compound; symmetry; system; method; remark; result
Au2SnSTe2; P3m1; -; HISS; without LO-TO splitting; highest Γ-point phonon frequency 177 cm-1
LaCeIr2Ga6; Amm2; +1% biaxial strain in the (001) plane; GGA-PBEsol; -; lowest zone-center optical phonon frequency (negative if imaginary) 45.91 cm-1
AuMnS2; R-3m; -; GGA-PBEsol; -; average volume per atom 16.5 A^3/atom
rhombohedral BiFeO3; R3c; -; PBEsol+DMFT; -; "largest screened d-shell local moment in the paramagnetic phase 4.687 μB; maximum short-time (τ = 0) d-shell moment 4.715 μB"
Cd4PbTe5; R3m; -; GGA-PBEsol; -; formation energy per atom -0.31 eV atom⁻¹
CsRbH2Te2; Pm; -; WC; doubtful: it includes the strain energy of another functional's geometry; formation energy per atom -0.49 eV atom⁻¹
Sn2GeSi5; Cmm2; -; PET-OMAD-S (machine-learned potential); -; formation energy per atom 0.10 eV atom⁻¹
Zn3CdSSe2Te; Cm; -; HSE06 hybrid DFT; -; formation energy per atom -0.78 eV atom⁻¹
sodium bismuth fluoride; I41/amd; -; GGA-PBEsol; -; "directionally averaged hole effective mass (harmonic mean) 3.607 m₀; shear modulus (VRH average) 25.15 GPa; Young's modulus E in the Hill approximation 66.49 GPa; single-crystal elastic constant C11 105.5 GPa; single-crystal elastic constant C12 31.36 GPa"
AuCuSn; I4/mmm; -; DFT-LDA; -; calculated band gap Eg 0.00 eV
Ti2Cr3Mo; R-3m; -; DFT-LDA; -; "DOS near EF (about ±0.4 eV) 0.703 states/eV per atom; mixing energy relative to TiCr2 and TiMo2 in the Fd-3m structure 28.16 meV/atom"
hexagonal lanthanum oxide; -; +1.2% shear strain between [0001] and [11-20]; GGA-PBEsol; -; "elastic strain energy 0.461 meV/atom; shearing stress 0.783 GPa"
Ba2NiCu; R3m; on the lattice of Ba2PtCu; HSE06 hybrid DFT; -; "DOS near EF (about ±0.2 eV) 0.734 states/eV per atom; mean carrier speed at the Fermi energy 4.075 10⁵ m/s"
fluorite-type strontium chloride; Fm-3m; -2.4% biaxial strain in the (111) plane; r2SCAN meta-GGA; -; "elastic strain energy 4.986 meV/atom; half-trace of the in-plane stress tensor (compression negative) -1.076 GPa"
Lu3AgO6; P-1; -; HSE12; -; calculated band gap Eg 2.90 eV
B33 NiTi; -; -; r2SCAN meta-GGA; -; "DOS near EF (about ±0.2 eV) 0.490 states/eV per atom; mean carrier speed at the Fermi energy 2.742 10⁵ m/s"
ScAu4Zn3; P4/mmm; -; AM05; -; DOS near EF (about ±0.2 eV) 0.331 states/eV per atom
FrAgF5; C2/m; -; PET-MAD-S 1.6 (machine-learned potential); -; average volume per atom 18.4 A^3/atom
InSbSSe2; P3m1; -; HSE06+D3(BJ); -; "single-crystal elastic constant C13 23.12 GPa; single-crystal elastic constant C33 57.49 GPa; single-crystal elastic constant C44 14.49 GPa; Poisson's ratio (Voigt–Reuss–Hill average) 0.307"
Mg2ScSn; P4/mmm; +1.2% biaxial strain in the (001) plane; GGA-PBEsol; -; average volume per atom 21.6 A^3/atom
Sn4SiGe5; Imm2; -2% biaxial strain in the (010) plane; GGA-PBEsol; -; calculated band gap Eg 0.00 eV
ScNb2Al; P4/mmm; -; GGA-PBEsol; -; "in-plane Drude plasma frequency 3.408 eV; ωp ∥ c 3.839 eV; product of resistivity and electron mean free path, averaged over directions 15.71 10⁻¹⁶ Ω m²; in-plane ρλ product 16.98 10⁻¹⁶ Ω m²; ρλ figure of merit for c-axis transport 13.67 10⁻¹⁶ Ω m²"
Sm3CoSn; Pm-3m; -; GGA-PBEsol; doubtful; average volume per atom 26.6 A^3/atom
Sn2Si5C; Cmm2; -; HSE06 hybrid DFT; doubtful: it includes the strain energy of another functional's geometry; formation energy per atom 0.38 eV atom⁻¹